Computed values

[r2SCAN meta-GGA] GdGeO6Sb [P312, no. 149]: effective mass of electrons = 0.41 m_0
[r2SCAN meta-GGA] Au2Ga8Rh [C2/m, no. 12]: L* = 88, a* (CIELAB colour) = 0.00, b* value = 4, chroma (C*ab) = 4
[HSE06 hybrid DFT] C7H14O6 [C2]: theoretical direct gap Eg^dir = 6.65 eV, theoretical band gap with SOC = 6.63 eV
[r2SCAN meta-GGA] CaKNaSn [F-43m, no. 216]: n(K 3p) per atom summed over filled states = 6.0, DOS-weighted average of E − E_VBM over occupied K 3p states = -15.48 eV, n(Sn 5s) per atom summed over filled states = 1.7, DOS-weighted average of E − E_VBM over occupied Sn 5s states = -6.24 eV, n(Sn 5p) per atom summed over filled states = 4.4, DOS-weighted average of E − E_VBM over occupied Sn 5p states = -0.83 eV